Simulation summary

## C15b SnCu4Mg
LAK results
electronic DOS in a window of about ±0.4 eV centered on the Fermi energy: 0.174 states/eV per atom

## ReW2TaSe8 (Pmm2, orthorhombic), vanadium incorporated on the W sublattice (site 1 of 2), 1 in 4
PBE+D3(BJ) results
electronic DOS in a window of about ±0.4 eV centered on the Fermi energy: 0.426 states/eV per atom
spin polarisation in the vicinity of the Fermi level: 2.42 %
M_tot per cell: 0.278 μ_B
largest single-site spin moment (m_max): 0.142 μ_B

## ordered Zr0.25Ti0.75Si (Pm, monoclinic), V(Ti)^{×} (site 2 of 3), 32-atom cell
LDA results
electronic DOS in a window of about ±0.4 eV centered on the Fermi energy: 0.491 states/eV per atom

## La2Zn17 (R-3m), Hf substituting for La, 1 in 4
GGA-PBEsol results
electronic DOS in a window of about ±0.4 eV centered on the Fermi energy: 0.250 states/eV per atom